Crystal; Symmetry; Functional; Enthalpy of formation [eV atom⁻¹]
trigonal Pb3S2Se; P-3m1, #164; GGA-PBE; -0.55